First-principles data

| compound | space group | system | functional | remark | result |
|---|---|---|---|---|---|
| 4H-carborundum | - | P replacing C complexed with P replacing Si, on a hexagonal C lattice site and a quasi-cubic Si lattice site, total spin moment 0 μB in the +2 charge state and 1 μB in the +1 charge state | HISS | one charge is never the lowest (negative U); the pair isn't bound at some charges; from an extrapolated curve; such barriers missed their lab check, and real ones can be far lower | classical barrier for electron capture at charge state +2 (configuration-coordinate diagram) 0.05 eV; nonradiative electron capture barrier in the Marcus approximation, charge state +2 before capture 0.00 eV; hole capture barrier from Marcus theory (initial charge state +1) 1.76 eV |
| monoclinic zirconium oxide | - | Pb replacing Zr, spin magnetic moments of 0 and 1 μB in charge states 0 and -1, respectively | HSE06 | one charge is never the lowest (negative U); such barriers missed their lab check, and real ones can be far lower | classical barrier for electron capture at charge state 0 (configuration-coordinate diagram) 0.22 eV; nonradiative electron capture barrier in the Marcus approximation, charge state 0 before capture 0.19 eV |
| monoclinic hafnium dioxide | No. 14 | Sr replacing Hf complexed with an O-site vacancy, O site surrounded by 3 Hf atoms averaging 2.08 Å away, m<sub>tot</sub>(q = 0) = 0 μB, m<sub>tot</sub>(q = -1) = 1 μB | HSE06 | such barriers missed their lab check, and real ones can be far lower | classical barrier for electron capture at charge state 0 (configuration-coordinate diagram) 0.00 eV; nonradiative electron capture barrier in the Marcus approximation, charge state 0 before capture 0.00 eV |
| HfZrO<sub>4</sub> (hafnium zirconate) | No. 7 | N replacing O, O site, CN = 2 Hf + 1 Zr, ⟨d⟩ = 2.11 Å, M = 0 μB (q = +1) and 1 μB (q = 0) | HISS | a lower electronic state was found; one charge is never the lowest (negative U); one vibration describes it poorly; from an extrapolated curve; such barriers missed their lab check, and real ones can be far lower | classical barrier for electron capture at charge state +1 (configuration-coordinate diagram) 0.05 eV; nonradiative electron capture barrier in the Marcus approximation, charge state +1 before capture 0.02 eV |
| monoclinic gallia | - | F replacing O complexed with a Ga-site vacancy, Ga site: 4-fold O coordination, mean distance 1.84 Å, O site: 3-fold Ga coordination, mean distance 1.91 Å, net moment 1 μB (q = -1) and 0 μB (q = -2), metastable geometry for q = -2 | DD-r²SCAN | such barriers missed their lab check, and real ones can be far lower | classical barrier for electron capture at charge state -1 (configuration-coordinate diagram) 0.23 eV; nonradiative electron capture barrier in the Marcus approximation, charge state -1 before capture 0.22 eV |
| diamond cubic elemental silicon | No. 227 | N at a substitutional site complexed with Pt at a substitutional site, spin magnetic moments of 0 and 1 μB in charge states +1 and 0, respectively | r2SCAN | one charge is never the lowest (negative U); from an extrapolated curve; such barriers missed their lab check, and real ones can be far lower | classical hole capture barrier at charge 0 from the configuration coordinate diagram 0.17 eV |
| bixbyite indium sesquioxide | No. 206 | N in an interstitial position, spin magnetic moments of 1 and 2 μB in charge states +2 and +1, respectively | r2SCAN | one vibration describes it poorly; the carrier changes its orbital on the way; the host also self-traps holes; from an extrapolated curve; such barriers missed their lab check, and real ones can be far lower | classical hole capture barrier at charge +1 from the configuration coordinate diagram 0.74 eV; hole capture barrier from Marcus theory (initial charge state +1) 0.26 eV |